Within mBEEF, CdCu (P-6m2) is found to have an energy of formation of 0.14 eV/atom.
Within r²SCAN+D3(BJ)-ATM, Cd2Si2P3As (C2) is found to have a mean electron mass of 0.34 m_e.
intermetallic Nb5Re (P4/mmm) was studied in DFT (PBEsol), where its volume equals 16.9 Å³/atom.
SrRu2O6 (strontium ruthenium oxide) (P-31m) (biaxially strained by -1.5% in the (0001) plane) was studied in DFT-LDA, where its energy relative to the unstrained cell equals 4.844 meV/atom and its mean in-plane stress, positive in tension equals -3.810 GPa.